DFT results

We ran r²SCAN on hexagonal MgCN₂ (P6₃/mmc) (+4.5% shear strain between [1-100] and [0001]) and found that its lowest Γ-point phonon frequency excluding acoustic modes (imaginary reported as negative) is 46.00 1/cm, its ⟨ε∞⟩ is 3.219 and its zero-frequency electronic refractive index (directional average) is 1.794. When tetragonal YZrIr₂Al (I4̄m2) (-2.4% uniaxial strain along [001]) is calculated with GGA-PBEsol (remark: without LO-TO splitting), the highest phonon wavenumber at q = 0 (without LO–TO splitting) is 333 1/cm. When cubic SrCaGe (F4̄3m) is calculated with DFT-LDA, the lowest Γ-point phonon frequency excluding acoustic modes (imaginary reported as negative) is 138.9 1/cm. When monoclinic K₃MgCuBiO₆ (C2) is calculated with rev-vdW-DF2, the computed electronic band gap is 0.27 eV.